Computed values

Calculations on the band of the bend of CH bonded to two C and Hf (mixed with the C-C stretch of CH bonded to two C and Hf; the 2nd highest in wavenumber of 5 such; 4 modes per cell) at the reacting site after the step O-H* + Hf(MeCp)2Me(OMe) → O-Hf(MeCp)2(OMe)* + CH4 on (101) surface of α-cristobalite SiO₂ with 4.9 Q³ silanols/nm² (cell area 1.6 nm²) with r2SCAN+rVV10 (remark: the product may have lower forms) yield a band composition (share of the assigned motion) of 59 %.